DFT results

Crystal, Space group, System, Functional, Remark, Smallest-magnitude principal value of the ¹¹⁹Sn hyperfine tensor [MHz], ¹¹⁹Sn HFC tensor principal value (second largest in magnitude) [MHz], A(¹¹⁹Sn) principal value (largest in magnitude) [MHz]
rutile tin dioxide, No. 136, "vacancy on the O sublattice neighboring a vacancy on the Sn sublattice, charge -1, spin 1/2, about C1 symmetry, nucleus: Sn with 6 O at 2.02 to 2.08 Å, 3.93 Å from the atom with the most spin", DFT-HSE06, the isotropic part lacks core polarization, 18.8, 19.8, 20.1